## PdSe2 (palladium diselenide) in P63/mmc
optPBE-vdW results
electronic DOS in a window of about ±0.2 eV centered on the Fermi energy: 0.607 states/eV per atom
energy difference ΔE with respect to the octahedral 1T phase: 247.5 meV per atom

## NiB4 in R-3m, +1.6% biaxial strain in the (0001) plane, other dimensions held
LDA results
electronic DOS in a window of about ±0.2 eV centered on the Fermi energy: 0.180 states/eV per atom
strain energy per atom: 6.105 meV per atom
half-trace of the in-plane stress tensor (compression negative): 8.420 GPa